Computed values

## Li₄Sb₂Sr [#166], shear strain of +3% between the [11̄00] and [0001] directions
r2SCAN meta-GGA results
lowest ω_opt(Γ) (< 0 if imaginary): 66.55 1/cm

## CdIn2SnO6 [R3]
DFT (PBEsol) results
lowest ω_opt(Γ) (< 0 if imaginary): 101.1 1/cm

## AuLaPd₂ [#123]
DFT (PBEsol) results
lowest ω_opt(Γ) (< 0 if imaginary): 80.20 1/cm

## CaLa₂Te₃ [#164], shear strain of +5.4% between the [0001] and [11̄00] directions
DFT (PBEsol) results
lowest ω_opt(Γ) (< 0 if imaginary): 67.83 1/cm

## L12 titanium trialuminide, +0.5% (001) biaxial strain
HSE06 hybrid DFT results
lowest ω_opt(Γ) (< 0 if imaginary): 263.5 1/cm

## FeMnZn₄ [#123], +1.6% [100] uniaxial strain
PET-OMat-S (machine-learned potential) results
lowest ω_opt(Γ) (< 0 if imaginary): 72.29 1/cm

## zinc silicon diarsenide [#160], at p = 1.5 GPa
DFT (PBEsol) results
lowest ω_opt(Γ) (< 0 if imaginary): 59.38 1/cm

## Ge₄SiSn₇ [#156]
GFN1-xTB (tight binding) results
lowest ω_opt(Γ) (< 0 if imaginary): 19.16 1/cm

## Li2BaCaSb2 [P-3m1]
HSE06 hybrid DFT results
lowest ω_opt(Γ) (< 0 if imaginary): 71.03 1/cm

## BaLaPd2Ga2 [P-3m1]
PET-MAD-S 1.6 (machine-learned potential) results
lowest ω_opt(Γ) (< 0 if imaginary): 54.52 1/cm

## wurtzite BeS [P63mc], at 4.5 GPa
PET-OMat-S (machine-learned potential) results
lowest ω_opt(Γ) (< 0 if imaginary): 154.6 1/cm
mean κ_lat (T = 300 K): 176.4 W/m·K
phonon thermal conductivity κ_ph in the plane normal to c at room temperature: 183.6 W/m·K
κ_L along the c axis at room temperature: 162.1 W/m·K
directionally averaged lattice thermal conductivity at room temperature without isotope scattering: 192.9 W/m·K

## layered hexagonal MgMoN₂
r2SCAN meta-GGA results
lowest ω_opt(Γ) (< 0 if imaginary): 123.4 1/cm

## strontium aluminosilicate [#147], in the BaAl₂Si₂O₈ lattice
DFT (PBEsol) results
lowest ω_opt(Γ) (< 0 if imaginary): 78.10 1/cm

## Nb₂O₈SnSr [#12]
r2SCAN meta-GGA results
lowest ω_opt(Γ) (< 0 if imaginary): 66.09 1/cm

## BaGa₂Se₂Te₂ [#66]
PET-OMAD-S (machine-learned potential) results
lowest ω_opt(Γ) (< 0 if imaginary): 29.36 1/cm

## AlInO₆W [#163]
r2SCAN+D3(BJ) results
lowest ω_opt(Γ) (< 0 if imaginary): 106.2 1/cm
average high-frequency dielectric constant: 4.594
long-wavelength refractive index n_∞ averaged over polarisation directions: 2.143
optical anisotropy Δn (n_e − n_o): -0.110